Computed values

PBEsol at r2SCAN's lattice gives the (C_O–N_O) defect complex in m-ZrO2 (charge +1, at a 3-fold site of O, C1 symmetry) a C-N bond distance at the defect site of 1.279 angstrom.